Simulation summary

With HSE06, we obtain for CuGaGe (P4/nmm, #129) a calculated energy gap of 0.00 eV.
Calculations on Zr3PtS3Se5 (P3m1, #156) with rVV10 yield an enthalpy of formation of -1.18 eV per atom.
With r2SCAN, we obtain for HfGeSi2O8 (Immm, #71) an orientationally averaged effective hole mass (harmonic average) of 1.555 mₑ.
Calculations on Zr6RuIn2 (P-62m) with r2SCAN yield a lowest Γ-point phonon frequency excluding acoustic modes (imaginary reported as negative) of 72.78 1/cm.
Calculations on Cs2GeCl5I (I4mm, #107) (+1.5% biaxial strain in the (110) plane) with r2SCAN yield a static dielectric constant of 6.6.
With LDA, we obtain for TiSTe (P-3m1, #164) (-4.5% biaxial strain in the (0001) plane) a density of electronic states g(E) within roughly 0.2 eV on either side of the Fermi level of 0.491 states/eV per atom, a strain-induced change in total energy of 34.96 meV atom⁻¹ and a mean in-plane stress (negative in compression) of -6.510 GPa.
Calculations on NbPdGe (I4mm, #107) with SevenNet-l3i5 (machine-learned potential) (remark: doubtful: it relaxed to a cell whose proportions differ from the given one's by over 8%; without LO-TO splitting) yield an ω_max(Γ) of 244 1/cm.
Calculations on InGaAlN3 (P3m1, #156) (-1% biaxial strain in the (11-20) plane) with r2SCAN yield a lowest Γ-point phonon frequency excluding acoustic modes (imaginary reported as negative) of 91.29 1/cm, a κl,avg (300 K) of 68.46 W/m-K, a lattice thermal conductivity perpendicular to the c axis at room temperature of 81.88 W/m-K, a lattice thermal conductivity in the c direction at room temperature of 41.60 W/m-K and a Tr(κL)/3 at room temperature with zero isotopic mass variance of 70.39 W/m-K.
With r2SCAN+SOC, we obtain for epsilon-FeSi-type nickel monosilicide a density of electronic states g(E) within roughly 0.2 eV on either side of the Fermi level of 0.311 states/eV per atom.
With r2SCAN, we obtain for WRhCu2 (P4/mmm) an enthalpy of formation of 0.33 eV per atom.
With r2SCAN, we obtain for Al3BP4 (R3m, #160) an enthalpy of formation of -0.47 eV per atom.
With r2SCAN, we obtain for MgCd2Te3 (Cmc2_1, #36) (-0.75% uniaxial strain along [001]) a volume per atom of 34.7 A^3/atom.
With LDA, we obtain for SrPdAlSi2 (I-4m2, #119) a volume per atom of 17.8 A^3/atom.
With optB88-vdW, we obtain for AuTe2S (Cm, #8) (remark: doubtful: it includes the strain energy of another functional's geometry) an enthalpy of formation of 0.07 eV per atom.
With HSEsol, we obtain for LiCuGa2Se3S (P1, #1) a bulk modulus K of 59 GPa.
With vdW-DF-cx, we obtain for Mo2Al (P63/mmc) a density of electronic states g(E) within roughly 0.2 eV on either side of the Fermi level of 0.825 states/eV per atom.
Calculations on Rb2SeBr4 (I4/mmm, #139) (+1% biaxial strain in the (110) plane) with SG4 yield a calculated energy gap of 1.90 eV.
With r2SCAN, we obtain for CdHg2Cu2Te5 (R3m) an enthalpy of formation of -0.16 eV per atom.
With WC, we obtain for NbNiB (P-62m, #189) a calculated energy gap of 0.00 eV.
With EAM (force field), we obtain for Cu2Pt3 (P-3m1, #164) a lowest Γ-point phonon frequency excluding acoustic modes (imaginary reported as negative) of 75.40 1/cm.
Calculations on Ta3OsRu2Fe3Zn3 (Imm2, #44) with HISS (remark: doubtful) yield a volume per atom of 14.3 A^3/atom.
Calculations on W2ZnO4 (Fd-3m, #227) (-0.75% biaxial strain in the (111) plane) with PBEsol yield a volume per atom of 10.9 A^3/atom.
With PBEsol, we obtain for SrAgZn2Si2 (P-3m1, #164) a volume per atom of 18.7 A^3/atom.
Calculations on SrBi2O4 (C2/m) (-1% uniaxial strain along [001]) with r2SCAN+rVV10 yield a calculated energy gap of 3.07 eV.
Calculations on ZnGaAlS2O2 (C2, #5) with PBEsol yield a CBM effective mass of 0.28 mₑ.
Calculations on rock-salt InAs (Fm-3m) (-2% biaxial strain in the (001) plane) with HISS yield a density of electronic states g(E) within roughly 0.2 eV on either side of the Fermi level of 0.441 states/eV per atom, an average vF of 8.947 10⁵ m/s, a strain-induced change in total energy of 8.940 meV atom⁻¹ and a mean in-plane stress (negative in compression) of -3.464 GPa.
Calculations on Ag2CdSiS4 (Pmn2_1, #31) with PET-OMAD-S+D3(BJ) (machine-learned potential) yield an enthalpy of formation of -0.51 eV per atom.
With PBEsol, we obtain for NaYOsH6 (F-43m, #216) a static dielectric constant of 11.7.
Calculations on BaCuZnAl (R3m, #160) with PBEsol yield a density of electronic states g(E) within roughly 0.2 eV on either side of the Fermi level of 0.583 states/eV per atom, an average vF of 4.619 10⁵ m/s, an arithmetic mean of the Voigt and Reuss shear moduli of 23.29 GPa, a polycrystalline Young's modulus (Hill) of 60.41 GPa, a C11 of 119.3 GPa and a C12 of 36.75 GPa.
With PBEsol, we obtain for ZnNbCu4 (F-43m, #216) a bulk modulus K of 168 GPa.
Calculations on 9R-BaRuO3 (R-3m) (+0.8% uniaxial strain along [0001]) with r2SCAN yield a lowest Γ-point phonon frequency excluding acoustic modes (imaginary reported as negative) of 65.34 1/cm.
Calculations on WAlS4 (Cmmm, #65) (+1.8% shear strain between [100] and [001]) with optB88-vdW yield a lowest Γ-point phonon frequency excluding acoustic modes (imaginary reported as negative) of -127.9 1/cm.